Simulation summary

With r2SCAN+rVV10, we obtain for antimony at the germanium position (site 2 of 3) in monoclinic Ge₅Te₆ (C2/m, #12) (1 in every 15 substituted) a density of states within about 0.4 eV of the Fermi energy of 0.420 states/eV per atom.

With DFT (PBEsol), we obtain for lithium at the gallium position in tetragonal Mg₁₄InGa (P4/mmm, #123) (1 in every 4 substituted) (remark: doubtful) a density of states within about 0.4 eV of the Fermi energy of 0.397 states/eV per atom.

With vdW-DF2, we obtain for calcium at the copper position in T′-phase lanthanum copper oxide (1 in every 5 substituted) (remark: doubtful: a missing or small moment may come from starting with too little spin, or none) a density of states within about 0.4 eV of the Fermi energy of 0.087 states/eV per atom.

With HISS, we obtain for rhombohedral Sc₂BiS (R3̄m, #166) a density of states within about 0.4 eV of the Fermi energy of 0.367 states/eV per atom.

Calculations on a neutral ruthenium monovacancy (site 1 of 3) in tetragonal Ti₃Ta₂NbRu₆ (I4mm, #107) (simulation box of 24 atoms) with r2SCAN+SOC yield a density of states within about 0.4 eV of the Fermi energy of 0.692 states/eV per atom.

With hybrid DFT (HSE06), we obtain for platinum at the niobium position (12-fold site) in tetragonal Nb₅Se₄ (I4/m, #87) (10% Pt-doped) a density of states within about 0.4 eV of the Fermi energy of 0.377 states/eV per atom.

Calculations on trigonal Ta₂NbB₆ (P3̄1m, #162) with DFT (r2SCAN) yield a density of states within about 0.4 eV of the Fermi energy of 0.309 states/eV per atom.

Calculations on manganese at the iron position (site 3 of 4) in tetragonal Fe₉CoPt₂ (P4/mmm, #123) (1 in every 18 substituted) with DFT (PBEsol) yield a density of states within about 0.4 eV of the Fermi energy of 0.845 states/eV per atom, a spin polarization near E_F of -27.02 %, a net magnetic moment of the simulation cell (spin only) of 53.5 Bohr magnetons and a maximum site-projected spin moment of 3.188 Bohr magnetons.

With r2SCAN+SOC, we obtain for tin at the gallium position (site 2 of 2) in tetragonal Ti₄AuGa₃ (P4/mmm, #123) (1 in every 12 substituted) a density of states within about 0.4 eV of the Fermi energy of 0.714 states/eV per atom.

Calculations on zinc at the germanium position in tetragonal Pd₂Ge (I4/mmm, #139) (1 in every 8 substituted) with hybrid DFT (HSE06) yield a density of states within about 0.4 eV of the Fermi energy of 0.345 states/eV per atom.

Calculations on tetragonal MnFeRh₄Al₂ (P4/mmm, #123) with DFT (LDA) yield a density of states within about 0.4 eV of the Fermi energy of 0.682 states/eV per atom, a spin polarization near E_F of -24.47 % and a maximum site-projected spin moment of 3.489 Bohr magnetons.

With HSEsol, we obtain for Sn3Si11C2 (P3m1) a density of states within about 0.4 eV of the Fermi energy of 0.070 states/eV per atom.